ThMn3Al2 (Cmmm) by r²SCAN -> ρ 6.92 g/cm^3, decomposition energy ΔE$_d$ (compound minus competing phases) -16 meV/atom, energy of cohesion 4.10 eV/atom, total density of states (TDOS) at E$_F$ 0.76 per eV per atom
CdIn$_4$MgSe$_8$ (No. 216) by r²SCAN -> ρ 5.52 g/cm^3, decomposition energy ΔE$_d$ (compound minus competing phases) 21 meV/atom, energy of cohesion 3.14 eV/atom
IrPS (Pmn21) by r²SCAN -> ρ 9.03 g/cm^3, decomposition energy ΔE$_d$ (compound minus competing phases) 46 meV/atom, energy of cohesion 5.33 eV/atom; vs experimental value: IrPS (pyrite type): density 9.4 g/cm³ (298 K, X-ray density)
N$_2$Ti$_3$Zn (No. 194) by r²SCAN -> ρ 5.53 g/cm^3, decomposition energy ΔE$_d$ (compound minus competing phases) 43 meV/atom, energy of cohesion 5.59 eV/atom, total density of states (TDOS) at E$_F$ 0.38 per eV per atom
Au$_2$CaGe$_2$ (No. 129) by r²SCAN -> ρ 9.34 g/cm^3, decomposition energy ΔE$_d$ (compound minus competing phases) 47 meV/atom, energy of cohesion 3.79 eV/atom, total density of states (TDOS) at E$_F$ 0.32 per eV per atom; vs experimental value: Au2CaGe2 (ThCr2Si2 type, I4/mmm): density 9.58 g/cm³ (X-ray density, X-ray diffraction)
scheelite-type rubidium pertechnetate by r²SCAN -> ρ 3.66 g/cm^3, decomposition energy ΔE$_d$ (compound minus competing phases) -154 meV/atom, energy of cohesion 4.91 eV/atom
calcium nitride (No. 167) by r²SCAN -> ρ 2.72 g/cm^3, decomposition energy ΔE$_d$ (compound minus competing phases) 17 meV/atom, energy of cohesion 4.10 eV/atom; vs experimental value: Ca3N2 (γ): density 2.63 g/cm³ (X-ray)
Na$_5$O$_{12}$P$_3$Si (No. 161) by PBEsol -> ρ 3.12 g/cm^3
LiBiO2 (Ibam) by r²SCAN -> ρ 7.01 g/cm^3, decomposition energy ΔE$_d$ (compound minus competing phases) 12 meV/atom, energy of cohesion 3.98 eV/atom
Li2IBr (P4mm) by r2SCAN+D4 -> ρ 3.39 g/cm^3, decomposition energy ΔE$_d$ (compound minus competing phases) 49 meV/atom
Cu$_2$Si$_2$Th (No. 139) by r2SCAN+rVV10 -> ρ 8.42 g/cm^3, decomposition energy ΔE$_d$ (compound minus competing phases) -83 meV/atom, energy of cohesion 5.46 eV/atom, total density of states (TDOS) at E$_F$ 0.26 per eV per atom
InLuRu$_2$ (No. 225) by r²SCAN -> ρ 11.82 g/cm^3, energy of cohesion 5.07 eV/atom, total density of states (TDOS) at E$_F$ 1.22 per eV per atom
KI (Fm-3m) by r2SCAN+rVV10 -> ρ 3.21 g/cm^3, decomposition energy ΔE$_d$ (compound minus competing phases) -277 meV/atom, energy of cohesion 2.88 eV/atom; vs experimental value: density 3.13 g/cm³ (theoretical density), cohesive energy 2.71 eV per atom (NaCl structure)
ReTaTi$_2$ (No. 225) by r²SCAN -> ρ 11.93 g/cm^3, energy of cohesion 6.32 eV/atom, total density of states (TDOS) at E$_F$ 1.15 per eV per atom
Heusler LuNi2Sn (Fm-3m) by r²SCAN -> ρ 10.70 g/cm^3, decomposition energy ΔE$_d$ (compound minus competing phases) 40 meV/atom, energy of cohesion 4.70 eV/atom, total density of states (TDOS) at E$_F$ 0.59 per eV per atom
AgF$_6$LiRa$_2$ (No. 225) by r2SCAN+rVV10 -> ρ 7.48 g/cm^3, decomposition energy ΔE$_d$ (compound minus competing phases) 82 meV/atom, energy of cohesion 4.62 eV/atom